DFT results

| formula | space group | system | theory | result |
|---|---|---|---|---|
| H4CoO2Br2 | C2/m, No. 12 | - | TM | calculated electronic gap between occupied and empty levels 1.426 eV |
| In7As4Sb3 | R3 | Sn substituting for As (site 2 of 2), 1 in 8 | DFT-HSE06 | calculated electronic gap between occupied and empty levels 0.000 eV |
| InGa3P2Sb2 | P-4m2, No. 115 | neutral P vacancy (V_P), cell size N_atoms = 32 | DFT (LDA) | calculated electronic gap between occupied and empty levels 0.000 eV |
| magnesium vanadium hafnium oxide (MgV2HfO6) | R3, No. 146 | - | DFT-HSE06 | calculated electronic gap between occupied and empty levels 2.329 eV; largest single-site spin moment (m_max) 1.667 Bohr magnetons |
| RbCuCl3 | I4/mmm | neutral Rb vacancy, 40-atom cell | HSE12s | calculated electronic gap between occupied and empty levels 0.000 eV; cell spin magnetic moment 1 Bohr magnetons |
| ordered MoS1.25Se0.75 | P3m1, No. 156 | Sb-on-S substitution (Sb_S) (site 1 of 5), doped with 20% antimony | MS1 | calculated electronic gap between occupied and empty levels 0.000 eV |
| ordered Zr0.75Ti0.25Te2 | - | Bi-on-Te substitution (Bi_Te) (next to 1 Ti and 2 Zr) in a sheet, substitution level 1/24 | DFT-PBEsol | calculated electronic gap between occupied and empty levels 0.000 eV |
| ScRhZn4 | F-43m | Ti substituting for Sc, 1 in 4 | DD-r2SCANH | calculated electronic gap between occupied and empty levels 0.000 eV; cell spin magnetic moment 1.001 Bohr magnetons; largest single-site spin moment (m_max) 0.910 Bohr magnetons |